compound & system & functional & remark & shortest Ru–Ru bond length [Å] & longest Ru–Ru bond [Å] & surface–adsorbate Ru–O bond length [Å] \\
\hline
pristine ruthenium (0001) substrate & surface Ru atom (bonded to 9 Ru, and to O of the adsorbate; 0.1 Å above the adsorbate-free surface's top heavy atom; one of 2 alike) beside intact adsorbed MoO2Cl2, surface coverage 0.99 nm⁻² & r2SCAN+rVV10 & partly dissociated, with a bond stretched by over 18%; at best metastable, as a reacted form is lower & 2.61 & 2.81 & 2.08 \\